Compound  Symmetry  Theory  Remark  Excess enthalpy over a mechanical mixture of P3m1 InAs and P3m1 AlAs [meV atom⁻¹]
orthorhombic AlAs$_{3}$In$_{2}$  No. 36  LDA  doubtful: it includes the strain energy of another functional's geometry  -0.873
Al5InAs6  P31m  GFN1-xTB (tight binding)  -  -151.4